Calculated properties

rhombohedral Ga3Ni4Ta in R-3m | DFT (r2SCAN) | imaginary part of the interband dielectric function at 3 eV: 16 | imaginary part of the interband dielectric function at 5 eV: 10
rhombohedral AsCTi2 in R3m | DFT (r2SCAN) | average interband dielectric loss factor ε″ over the 800–2500 nm band: 24
triclinic C2H14F2Fe2N2O10S2 in P-1 | r²SCAN+U+rVV10 | 2p orbital population per F atom (occupied states): 5.7 | occupied F 2p band center relative to the valence band maximum: -5.13 eV
ilmenite-type AsLiO3 in R-3 | hybrid DFT (HSE06) | theoretical minimum direct energy gap: 6.06 eV | theoretical Eg^SOC: 5.85 eV
tetragonal FeGaMo2N in P4/mmm | DFT (r2SCAN) | ΔHf: -0.16 eV/atom
monoclinic Eu2O11Te4 in C2/c | DFT (r2SCAN) | ΔE_hull: 0.0 meV atom⁻¹ | atomization energy per atom: 4.41 eV/atom | density: 6.41 g cm⁻³ | formation energy E_f calculated with spin–orbit coupling (SOC): -1.772 eV/atom
orthorhombic K2MgP2Zn in Ibam | DFT (r2SCAN) | electron effective mass: 0.37 m_e
Mn5Si3-type Si3Y5 | DFT (r2SCAN) | Re(ε) at 633 nm: 3.9 | imaginary permittivity ε″ at 633 nm: 17
Cs3LaEr2Se6 in C2/m | r²SCAN+rVV10 | NN Er–Se separation: 2.87 angstrom | NN La–Se separation: 3.00 angstrom | NN Cs–Se separation: 3.51 angstrom
orthorhombic GaGeSc2 in Amm2 | DFT (r2SCAN) | colour parameter L*: 73 | CIELAB red-green coordinate a*: -5 | b* coordinate in CIELAB colour space: 2 | chroma C*: 6
YSc3Al8 in P3m1 | DFT (r2SCAN) | elastic constant C11: 192 GPa | elastic constant C12: 38.5 GPa | elastic constant C13: 50.6 GPa | elastic constant C33: 162 GPa | elastic constant C44: 71.4 GPa | elastic constant C14: 1.1 GPa
tetragonal CaCoN in P4/mmm | DFT (r2SCAN) | bandgap pressure coefficient αP: -38.8 meV/GPa | theoretical volumetric deformation potential of the energy gap: 3.64 eV | theoretical change in the smallest direct energy gap per unit volumetric strain: 3.43 eV | volume scaling exponent of the magnetic moment: 0.60 | bulk modulus under hydrostatic loading: 93.9 GPa
orthorhombic Pt2RhYZn3Zr2 in Amm2 | DFT (r2SCAN) | DOS at EF with SOC: 0.73 per eV per atom | SOC-corrected cohesive energy: 4.75 eV/atom
tetragonal As4AuLa2Pt3 in P-4m2 | DFT (r2SCAN) | Vzz(La): -3.47 ×10²¹ V/m² | quadrupole asymmetry parameter for lanthanum: 0.59 | magnitude of the La quadrupole coupling constant: 17.3 MHz | highest ν_NQR(La): 3.57 MHz
Tl9BiTe6 in I4/m | r²SCAN+rVV10 | Vzz(Bi): -9.33 ×10²¹ V/m² | quadrupole asymmetry parameter for bismuth: 0.00 | magnitude of the Bi quadrupole coupling constant: 95.2 MHz | highest ν_NQR(Bi): 15.9 MHz
orthorhombic BeH4Na2 in Pnma | DFT (r2SCAN) | splitting of the top two valence bands: 0.00 eV